First-principles data

MoO2I2 (C2/c, no. 15), 4 GPa / HSE06 / theoretical electronic band gap 0.0 eV
Sr2ZnO2Br2 (C2/m, no. 12) / OFR2 / theoretical electronic band gap 3.8 eV
Mg3ZnTi2O8 (R-3m, no. 166) / PBEsol / volume per atom 11 Å³ per atom
Ba2LuPO6 (Fm-3m, no. 225) / PBEsol / εs 21
Sr2FeAuP2 (P-6m2, no. 187) / PBEsol (remark: not the ground state) / polycrystalline shear wave velocity 2.382 km s⁻¹ / Debye temperature from elastic wave velocities 284.4 K
In6PN4Sb (P3m1, no. 156) / MS1 / density of states N(E) averaged over approximately EF ± 0.4 eV 0.149 states/eV per atom
LiZrPdIn (F-43m) / PBEsol / softest optical mode frequency at q = 0 (negative if unstable) 159.0 1/cm / ne − no 0.000
Mg7Se6Te (R3m, no. 160) / PBEsol / conduction-band effective mass 0.18 m_e